Computed values

crystal, system, method, remark, result
gaseous Ru(EtCp)2, name: bis(ethylcyclopentadienyl)ruthenium, G0W0@ωB97X-D3(BJ)//ωB97X-D3(BJ), not checked against measurements, "binding energy of occupied level 19 (counted from the highest, with levels of like energy grouped) 17.8 eV; binding energy of occupied level 20 (counted from the highest, with levels of like energy grouped) 20.3 eV; binding energy of occupied level 21 (counted from the highest, with levels of like energy grouped) 22.2 eV; binding energy of occupied level 22 (counted from the highest, with levels of like energy grouped) 24.5 eV; binding energy of occupied level 23 (counted from the highest, with levels of like energy grouped) 26.7 eV"
gaseous Ru(dmbd), "name: (2,3-dimethylbutadiene)ruthenium", G0W0@ωB97X-D3(BJ)//ωB97X-D3(BJ), not checked against measurements, "binding energy of occupied level 19 (counted from the highest, with levels of like energy grouped) 25.4 eV"
gaseous TaCl4(NSi2H6), name: tetrachloro(disilylamido)tantalum, G0W0@ωB97X-D3(BJ)//ωB97X-D3(BJ), not checked against measurements, "binding energy of occupied level 19 (counted from the highest, with levels of like energy grouped) 25.2 eV; binding energy of occupied level 20 (counted from the highest, with levels of like energy grouped) 26.2 eV"
gaseous PtBr4, name: platinum tetrabromide, G0W0@ωB97X-D3(BJ)//ωB97X-D3(BJ), not checked against measurements; a ground state's spin is unsure, "binding energy of occupied level 19 (counted from the highest, with levels of like energy grouped) 24.1 eV; binding energy of occupied level 20 (counted from the highest, with levels of like energy grouped) 24.1 eV; binding energy of occupied level 21 (counted from the highest, with levels of like energy grouped) 24.8 eV"
gaseous MoOCl(NEtMe), name: chloro(ethylmethylamido)oxomolybdenum, G0W0@ωB97X-D3(BJ)//ωB97X-D3(BJ), not checked against measurements; a ground state's spin is unsure, "binding energy of occupied level 19 (counted from the highest, with levels of like energy grouped) 16.4 eV; binding energy of occupied level 20 (counted from the highest, with levels of like energy grouped) 16.6 eV; binding energy of occupied level 21 (counted from the highest, with levels of like energy grouped) 20.1 eV; binding energy of occupied level 22 (counted from the highest, with levels of like energy grouped) 22.1 eV; binding energy of occupied level 23 (counted from the highest, with levels of like energy grouped) 23.8 eV; binding energy of occupied level 24 (counted from the highest, with levels of like energy grouped) 24.6 eV"
gaseous MoO2Cl2(NMe3), name: dichlorodioxo(trimethylamine)molybdenum, G0W0@ωB97X-D3(BJ)//ωB97X-D3(BJ), not checked against measurements, "binding energy of occupied level 19 (counted from the highest, with levels of like energy grouped) 24.3 eV; binding energy of occupied level 20 (counted from the highest, with levels of like energy grouped) 28.3 eV; binding energy of occupied level 21 (counted from the highest, with levels of like energy grouped) 30.0 eV"
gaseous Zr(NCO)(NMe2)3, name: tris(dimethylamido)(isocyanato)zirconium, G0W0@ωB97X-D3(BJ)//ωB97X-D3(BJ), not checked against measurements, "binding energy of occupied level 19 (counted from the highest, with levels of like energy grouped) 36.2 eV"
gaseous TaF5(OMe2), name: (dimethyl ether)pentafluorotantalum, G0W0@ωB97X-D3(BJ)//ωB97X-D3(BJ), not checked against measurements, "binding energy of occupied level 19 (counted from the highest, with levels of like energy grouped) 36.5 eV"